DFT results

transition-state theory on optB88-vdW//r2SCAN+rVV10 predicts that the reaction Ru(tmm)(CO)3 → Ru(tmm)(CO)2* + CO (Ru(tmm)(CO)3 = tricarbonyl(trimethylenemethane)ruthenium) on α-cristobalite SiO2(101) with 4.9 Si-H per nm² (1.63 nm² cell, gas at 10 Pa) (remark: r2SCAN+rVV10 missed its lab check on sticking probabilities; a higher saddle may lie on the way) has a log₁₀ of the net reaction rate per surface site (s⁻¹) at 150 °C, side reactions ignored of -14.7, a log₁₀ of the net reaction rate per surface site (s⁻¹) at 250 °C, side reactions ignored of -11.7, a log₁₀ of the net reaction rate per surface site (s⁻¹) at 350 °C, side reactions ignored of -9.7 and a log₁₀ of the net reaction rate per surface site (s⁻¹) at 450 °C, side reactions ignored of -8.2.